Calculated properties

Within a study of an altermagnet's splitting in HSE06 (with r²SCAN's k-mesh correction), BeMnO2 (space group Pna21) (remark: from a coarse k-mesh) is found to have an average altermagnetic splitting ⟨ΔE⟩ from HSE06 of 0.014 eV.

Within a study of an altermagnet's splitting in HSE06 (with r²SCAN+U's k-mesh correction), NiSnF₄ (space group Fdd2) is found to have an average altermagnetic splitting ⟨ΔE⟩ from HSE06 of 0.043 eV.